amorphous In-Ga oxide (In:Ga = 1:2), O atom (bonded to 1 In and 2 Ga; 2.43 Å from the defect) at an O vacancy holding two H (charge +2; as one H on metal and a hydroxyl; the missing O was bonded to 1 In and 2 Ga; nearest metals Ga at 1.9 Å, In at 2.2 Å, Ga at 2.5 Å, Ga at 2.8 Å and Ga at 3.6 Å)
functional: LAK on r2SCAN geometries
remark: such values missed their lab check; a learned potential made the glass
¹⁷O quadrupolar coupling constant C_Q: -3.18 MHz

perovskite BaTiO3 with 1 Nb for Ti and 1 N for O in 8 formula units, lowest arrangement found, stress-free, space group Cm
functional: DD-PBE0 on r2SCAN+rVV10 geometries
remark: not checked against measurements
theoretical energy band gap: 3.30 eV

ScCp2Cl adsorbed on Al/Sc-terminated Al3Sc(111) precovered with 3.4 CH3CH(CH2)CH3 per nm², 2.03 nm² cell
functional: RPBE//rev-vdW-DF2
remark: the same calculation in rev-vdW-DF2 missed its lab check on clean surfaces; it binds differently on the clean surface
ΔE_ads relative to the clean surface (positive = weaker adsorption): 1.51 eV

rutile GeO2 [P42/mnm], Ag on Ge's site, charge +1
functional: r2SCAN
remark: such values missed their lab check
average change in oxygen 1s binding energy from its perfect-crystal value for 6 atoms 2.0 Å from the defect center (initial-state approximation): 0.98 eV
average change in germanium 2p binding energy from its perfect-crystal value for 2 atoms 2.9 Å from the defect center (initial-state approximation): 0.25 eV
average change in oxygen 1s binding energy from its perfect-crystal value for 4 atoms 3.3 Å from the defect center (initial-state approximation): 0.31 eV
average change in oxygen 1s binding energy from its perfect-crystal value for 3 atoms 3.5 Å from the defect center (initial-state approximation): 0.23 eV
Ge 2p XPS binding energy shift from the pristine host (initial-state approximation, one atom 3.5 Å away from the defect center): 0.28 eV
average change in oxygen 1s binding energy from its perfect-crystal value for 2 atoms 4.3 Å from the defect center (initial-state approximation): 0.39 eV